Calculated properties

CsRbK₂Au₂Sb₂ (Pm, monoclinic), -0.5% biaxial strain in the (001) plane
functional: AM05
computed band gap: 1.04 eV

SnSi₅ (I4̄m2, tetragonal)
functional: GFN1-xTB (tight binding)
volume: 23.4 Å³/atom

CaNi4AsP2 (P4/mmm)
functional: PBEsol
phonon-limited resistivity at 300 K: 20.1 μΩ cm

TiSnSe₄ (P222₁, orthorhombic)
functional: ωB97X
computed smallest direct gap: 6.456 eV